Computed values

crystal; space group; method; remark; excess enthalpy over a mechanical mixture of Immm GaO and Immm AlO [meV atom⁻¹]
GaAlO2; Imm2; DFT-r2SCAN; doubtful: the cell and its end members may not have kept one structure; -59.59